| Compound | Case | Functional | Remark | Core-level C 1s binding-energy shift (relative to C bonded to H, C and N in gaseous imidazole, a mean over 2 such atoms) [eV] | Initial-state part of the C 1s shift (relative to C bonded to H, C and N in gaseous imidazole, a mean over 2 such atoms) [eV] | Final-state (screening) part of the C 1s shift (relative to C bonded to H, C and N in gaseous imidazole, a mean over 2 such atoms) [eV] |
|---|---|---|---|---|---|---|
| silanol-terminated SiO2 (α-cristobalite, (101) face) with 4.9 single ≡Si–OH sites per nm² | C atom (in a molecule with no bond to the surface; bonded to H, C and N; one of 2 alike) of intact adsorbed imidazole, adsorbed at an areal density of 0.61/nm² | r2SCAN ΔSCF on r2SCAN+rVV10 geometries | not checked against measurements | -0.26 | 0.48 | -0.74 |